Simulation summary

adsorbed In cluster of size n = 5 on Rh(111) (most favorable lying-down configuration) was studied in DFT-PBEsol, where its minimum intra-cluster In-In bond length equals 3.03 Å, its minimum distance to surface Rh atoms equals 2.64 Å, its Bader net charge on the supported cluster (positive = electron-deficient) equals 1.70 e, its Hirshfeld-partitioned net spin moment on the supported cluster equals 0.0 μB and its adhesion energy relative to the free cluster frozen in its supported geometry (positive = bound) equals 12.10 eV.
indium cluster (n = 4) on a bare InP(110) substrate (most favorable lying-down configuration) was studied in r²SCAN+rVV10 (remark: the flat form isn't level), where its minimum intra-cluster In-In bond length equals 3.00 Å, its minimum distance to surface P atoms equals 2.70 Å, its Bader net charge on the supported cluster (positive = electron-deficient) equals 1.15 e, its Hirshfeld-partitioned net spin moment on the supported cluster equals 0.0 μB and its adhesion energy relative to the free cluster frozen in its supported geometry (positive = bound) equals 5.66 eV.
In_6 cluster on the clean distorted cubic TaN(100) surface (most favorable lying-down configuration) was studied in DFT-PBEsol (remark: a soft, vacancy-free slab, unlike the real crystal), where its minimum intra-cluster In-In bond length equals 3.07 Å, its minimum distance to surface N atoms equals 2.42 Å, its Bader net charge on the supported cluster (positive = electron-deficient) equals 0.47 e, its Hirshfeld-partitioned net spin moment on the supported cluster equals 0.0 μB and its adhesion energy relative to the free cluster frozen in its supported geometry (positive = bound) equals 7.52 eV.
In_4 on clean β-Mo2N(001) (most favorable lying-down configuration) was studied in DFT-PBEsol, where its minimum intra-cluster In-In bond length equals 3.05 Å, its minimum distance to surface N atoms equals 2.38 Å, its Bader net charge on the supported cluster (positive = electron-deficient) equals 0.07 e, its Hirshfeld-partitioned net spin moment on the supported cluster equals 0.0 μB and its adhesion energy relative to the free cluster frozen in its supported geometry (positive = bound) equals 8.62 eV.
Within r²SCAN+rVV10, a 6-atom In cluster on hydroxylated monoclinic HfO2(-111), with 2.3 terminal OH and 2.3 bridging OH per nm² (most favorable lying-down configuration) (remark: the flat form isn't level) is found to have a minimum intra-cluster In-In bond length of 2.88 Å, a minimum distance to surface O atoms of 2.35 Å, a Bader net charge on the supported cluster (positive = electron-deficient) of 0.69 e, a Hirshfeld-partitioned net spin moment on the supported cluster of 0.0 μB and an adhesion energy relative to the free cluster frozen in its supported geometry (positive = bound) of 3.30 eV.